DFT results

Task: estimate the PET-MAD-S 1.6+D3(BJ) (machine-learned potential) result for orthorhombic ordered Ta0.5Nb0.5P (No. 44).
Answer: arithmetic mean of the Voigt and Reuss shear moduli 101.5 GPa, E_VRH 254.7 GPa, Poisson's ratio (Hill) 0.255, longitudinal sound speed in the polycrystalline material 5.871 km/s, transverse wave speed c_T in a polycrystalline solid 3.367 km/s and θ_D from elastic constants 445.9 K

Task: estimate the rev-vdW-DF2 result for cubic molybdenum diselenide (No. 205) (at 1.5 GPa).
Answer: magnetization M 0.62 μB per atom

Q: What does revPBE give for a sheet of tin diselenide (-1.2% biaxial strain in its plane)?
A: The calculated band gap E_g is 0.81 eV.

Q: What does DFT-PBEsol give for hexagonal Be2TaVC2 (No. 187)?
A: The mean density of states in a window of roughly ±0.2 eV centred on E_F is 0.459 states/eV per atom.

Task: estimate the DFT-r2SCAN result for monoclinic zinc metastannate (No. 12) (remark: doubtful).
Answer: hole eff. mass (directional harmonic avg.) 2.966 m₀

Task: estimate the LAK result for monoclinic Sr2HfPbO6 (No. 12) (remark: doubtful).
Answer: hole eff. mass (directional harmonic avg.) 2.297 m₀

Task: estimate the DFT-PBEsol result for L12 Pt3Al (on the lattice of Pt3In).
Answer: mean density of states in a window of roughly ±0.2 eV centred on E_F 0.761 states/eV per atom, avg. Fermi velocity v_F 3.586 10⁵ m/s, arithmetic mean of the Voigt and Reuss shear moduli 69.34 GPa, E_VRH 180.8 GPa, elastic constant C11 228.1 GPa and elastic constant C12 115.9 GPa

Q: What does MACE-MPA-0 (machine-learned potential) give for tetragonal ordered Nb0.5Ta0.5C (No. 123)?
A: The arithmetic mean of the Voigt and Reuss shear moduli is 199.2 GPa, the E_VRH is 504.9 GPa, the elastic constant C11 is 617.5 GPa, the elastic constant C12 is 288.1 GPa, the elastic constant C13 is 185.2 GPa and the elastic constant C33 is 707.5 GPa.

Task: estimate the GW (G₀W₀@PBEsol) result for HfSnO4 (P-4m2).
Answer: calculated direct gap E_g,dir 3.395 eV

Task: estimate the Stillinger-Weber (force field) result for trigonal ordered ZnS0.5Te0.5 (No. 156) (at 0.5 GPa).
Answer: min. optical phonon freq. at Γ (imag. as negative) 84.89 cm-1

Task: estimate the DFT-PBE result for rhombohedral NaAgClI (No. 160) (at 2 GPa).
Answer: volume per atom 25.7 Å^3/atom

Q: What does DFT-PBEsol give for tetragonal PbCdGeS4 (No. 82) (+2.4% biaxial strain in the (001) plane, other dimensions held)?
A: The mean nearest-neighbor separation is 2.369 Å, the minimum first-shell coordination distance d_min of Cd is 2.542 Å and the longest Cd bond length in the first coordination shell is 2.542 Å.